DFT results

According to r2SCAN on HSE06 geometries, a Sc dopant on a Zr site complexed with a Cl dopant on an O site (Sc_Zr–Cl_O) in monoclinic ZrO2 (space group P2_1/c) (charge +1, spin 1/2, on the O site with 3 Zr at a mean 2.09 Å, about C1 symmetry, nucleus: Zr with 6 O at 2.03 to 2.28 Å and 1 Cl at 2.54 Å, 4.92 Å from the atom with the most spin) (remark: this charge is never the stable one) has a ⁹¹Zr nuclear quadrupole coupling constant (NQCC) of -37.9 MHz and a Voronoi atomic spin population ρ of 0.015 electrons.